{"formula": "Cs4AuCuAs2", "sg": "No. 12", "case": "uniaxial ε_[100] = +1.5%, ε⊥ = 0", "xc": "r2SCAN", "average nearest-neighbor distance [Å]": 3.026, "shortest As nearest-neighbour distance [Å]": 2.330, "d_max from As to its first coordination shell [Å]": 2.510}
{"formula": "CdSn3O4", "sg": "No. 25", "case": "cell parameters taken from MgSn3O4", "xc": "r2SCAN+rVV10", "average nearest-neighbor distance [Å]": 2.166, "mean Cd-site bond distance (CN = 4) [Å]": 2.261}
{"formula": "BiInO2S", "sg": "No. 99", "case": "cell parameters taken from BiGaO2S", "xc": "r2SCAN", "average nearest-neighbor distance [Å]": 2.176, "mean In-site bond distance (CN = 5) [Å]": 2.132}
{"formula": "LaBiSc2O6", "sg": "R3", "case": "on the lattice of LaBiAl2O6", "xc": "HSE06", "average nearest-neighbor distance [Å]": 1.994, "mean Sc-site bond distance (CN = 6) [Å]": 1.956}
{"formula": "ZrMo2O8", "sg": "No. 12", "case": "[100]–[010] shear strain: +1.12%", "xc": "r2SCAN+D3(BJ)", "average nearest-neighbor distance [Å]": 1.785, "shortest Mo nearest-neighbour distance [Å]": 1.710, "d_max from Mo to its first coordination shell [Å]": 1.793}
{"formula": "ordered Mg0.5Cd0.5SiAs2", "sg": "No. 82", "case": "uniaxial ε_[110] = +2.4%, ε⊥ = 0", "xc": "r2SCAN", "average nearest-neighbor distance [Å]": 2.442, "shortest Mg nearest-neighbour distance [Å]": 2.627, "d_max from Mg to its first coordination shell [Å]": 2.649}
{"formula": "Ir2PdGa", "sg": "No. 123", "case": "cell parameters taken from Ir2NiGa", "xc": "PBEsol", "average nearest-neighbor distance [Å]": 2.561, "mean Pd-site bond distance (CN = 8) [Å]": 2.561}
{"formula": "ScGa2N3", "sg": "No. 71", "case": "cell parameters taken from ScIn2N3", "xc": "PBEsol", "average nearest-neighbor distance [Å]": 2.243, "mean Ga-site bond distance (CN = 6) [Å]": 2.282}
{"formula": "PtIrCu2", "sg": "No. 225", "case": "cell parameters taken from PtAgCu2", "xc": "PBEsol", "average nearest-neighbor distance [Å]": 2.601, "mean Ir-site bond distance (CN = 8) [Å]": 2.601}
{"formula": "Pd2CuSn4", "sg": "R-3m", "case": "+1.8% shear strain between [0001] and [1-100]", "xc": "r2SCAN", "average nearest-neighbor distance [Å]": 2.667, "shortest Pd nearest-neighbour distance [Å]": 2.594, "d_max from Pd to its first coordination shell [Å]": 2.859}
{"formula": "SrHfSe3", "sg": "No. 2", "case": "cell parameters taken from BaHfSe3", "xc": "HSE06", "average nearest-neighbor distance [Å]": 2.753, "mean Sr-site bond distance (CN = 9) [Å]": 3.562}
{"formula": "ordered Ga0.25Al0.75N", "sg": "No. 38", "case": "uniaxial ε_[100] = +2%, ε⊥ = 0", "xc": "r2SCAN", "average nearest-neighbor distance [Å]": 1.903, "shortest Ga nearest-neighbour distance [Å]": 1.954, "d_max from Ga to its first coordination shell [Å]": 1.956}
{"formula": "ZrSnPtS6", "sg": "No. 8", "case": "cell parameters taken from ZrSnPtSe6", "xc": "r2SCAN+D3(BJ)", "average nearest-neighbor distance [Å]": 2.488, "mean S-site bond distance (CN = 3) [Å]": 2.546}
{"formula": "Ca6PtAg", "sg": "No. 38", "case": "uniaxial ε_[010] = +2.25%, ε⊥ = 0", "xc": "r2SCAN", "average nearest-neighbor distance [Å]": 3.083, "shortest Ag nearest-neighbour distance [Å]": 3.155, "d_max from Ag to its first coordination shell [Å]": 3.344}
{"formula": "Ca3CdO4", "sg": "Pmmm", "case": "-1.5% biaxial strain in the (001) plane, other dimensions held", "xc": "r2SCAN", "average nearest-neighbor distance [Å]": 2.350, "shortest O nearest-neighbour distance [Å]": 2.349, "d_max from O to its first coordination shell [Å]": 2.381}
{"formula": "stannite-type Cu2CdSiTe4", "case": "+3% equibiaxial strain in (110), other strain components zero", "xc": "r2SCAN", "average nearest-neighbor distance [Å]": 2.637, "shortest Cu nearest-neighbour distance [Å]": 2.622, "d_max from Cu to its first coordination shell [Å]": 2.641}
{"formula": "HfTiWPd", "sg": "No. 99", "case": "cell parameters taken from HfTiNbPd", "xc": "r2SCAN", "average nearest-neighbor distance [Å]": 2.804, "mean W-site bond distance (CN = 14) [Å]": 3.008}
{"formula": "ordered Ba0.5Sr0.5Mg2", "sg": "No. 44", "case": "cell parameters taken from BaSrAl4", "xc": "r2SCAN", "average nearest-neighbor distance [Å]": 2.996, "mean Mg-site bond distance (CN = 4) [Å]": 2.828}
{"formula": "BaMoBiO6", "sg": "No. 149", "case": "cell parameters taken from BaMoSbO6", "xc": "r2SCAN", "average nearest-neighbor distance [Å]": 2.028, "mean Bi-site bond distance (CN = 6) [Å]": 2.133}
{"formula": "Rh4AgLi", "sg": "Pmmm", "case": "+1.2% shear strain between [010] and [001]", "xc": "r2SCAN", "average nearest-neighbor distance [Å]": 2.528, "shortest Li nearest-neighbour distance [Å]": 2.453, "d_max from Li to its first coordination shell [Å]": 2.722}
{"formula": "AlB2-type VB2", "case": "[0001]–[1-100] shear strain: +4.5%", "xc": "r2SCAN", "average nearest-neighbor distance [Å]": 1.895, "shortest V nearest-neighbour distance [Å]": 2.239, "d_max from V to its first coordination shell [Å]": 2.341}
{"formula": "FeCoNi2", "sg": "No. 123", "case": "+2% equibiaxial strain in (001), other strain components zero", "xc": "r2SCAN", "average nearest-neighbor distance [Å]": 2.511, "shortest Fe nearest-neighbour distance [Å]": 2.511, "d_max from Fe to its first coordination shell [Å]": 2.522}
{"formula": "Ti5AlC2", "sg": "P-6m2", "case": "on the lattice of Zr5AlC2", "xc": "r2SCAN", "average nearest-neighbor distance [Å]": 2.475, "average distance from the Ti site to its first coordination shell [Å]": 2.783}
{"formula": "NbTaMo4", "sg": "Cmmm", "case": "+4.5% shear strain between [100] and [001]", "xc": "r2SCAN", "average nearest-neighbor distance [Å]": 2.746, "shortest Mo nearest-neighbour distance [Å]": 2.723, "d_max from Mo to its first coordination shell [Å]": 2.793}